HSE06 on r²SCAN geometries predicts that a Zn atom (bonded to 4 O; 2.61 Å from the defect) at interstitial H (charge +1; as a hydroxyl; nearest metals Ga at 2.5 Å, Zn at 2.5 Å, Zn at 2.5 Å, Zn at 2.6 Å and Ga at 3.0 Å) in am-InGaZnO4 (remark: such values missed their lab check; a learned potential made the glass) has a ⁶⁷Zn NMR quadrupolar coupling parameter C_Q of 30.9 MHz.